DFT-r2SCAN gives DyGa3Ru (Pm-3m, #221) an absorption cross section per unit volume of a small sphere in water from 400 to 700 nm of 13 μm²/μm³ and an absorption cross section per unit volume of a small sphere in water from 700 to 1350 nm of 4.5 μm²/μm³.

DFT-r2SCAN gives Ca2Ga2Pd (C2/m, #12) a 4d orbital population per Pd atom (occupied states) of 9.4, a normalized first moment of the occupied Pd 4d projected density of states about EF of -3.27 eV, a 4s orbital population per Ga atom (occupied states) of 1.4, a normalized first moment of the occupied Ga 4s projected density of states about EF of -6.14 eV, a 4p orbital population per Ga atom (occupied states) of 2.7 and a normalized first moment of the occupied Ga 4p projected density of states about EF of -1.93 eV.

r²SCAN+rVV10 gives C11H10O4 (P-1) a hole effective mass at 6° from the a axis of 5.7 m_0 and an effective mass of holes at 10° to the b-axis of 8.7 m_0.

r²SCAN with spin–orbit coupling gives Cs2RbCdH5 (I4/mcm) a spin splitting of the valence band of 0.00 meV, a k-linear spin-splitting coefficient of the valence band of 0.00 eV Å, a conduction band spin-splitting energy of 0.00 meV and a conduction-band spin-splitting constant α of 0.00 eV Å.